Calculated properties

Crystal, Space group, Case, Theory, Remark, Result
Mg₂PdBi intermetallic, "P4/mmm, no. 123", "point defect Ag_Mg, substituted fraction x = 1/16", SevenNet-0 (machine-learned potential), -, substitutional energy 0.73 eV
CaZnAl, Imm2, "(100) surface, 6.8 Å film", HSE, doubtful: it includes the strain energy of another functional's geometry, E_surf 1.03 J/m2
calcium indium oxide Ca₄In₂O, "I4₁/amd, no. 141", "point defect Pb_Ca (13-fold site), substituted fraction x = 1/16", r²SCAN+rVV10, doubtful: it includes the strain energy of another functional's geometry, substitutional energy 1.14 eV
ordered Mg₀.₂Cd₀.₈Se₀.₄Te₀.₆, "Cm, no. 8", -, r²SCAN+rVV10, -, calculated minimum vertical band gap 1.196 eV
barium strontium chromium oxide BaSrCrO₄, "P2₁/m, no. 11", -, HISS, doubtful, reciprocal of the direction-averaged inverse hole effective mass 7.596 m₀
MgSc₄Ir₂Cu intermetallic, "R3̄m, no. 166", -, optB88-vdW, -, N(E) within ~0.4 eV of E_F 0.671 states/eV per atom
chromium nitride Cr₄N, "Fdd2, no. 43", "(010) face, d_slab = 9.2 Å", MACE-MPA-0 (machine-learned potential), -, E_surf 2.74 J/m2
SnPtS₃Se, "Cm, no. 8", -, r²SCAN+D3(BJ), -, E_f -0.54 eV per atom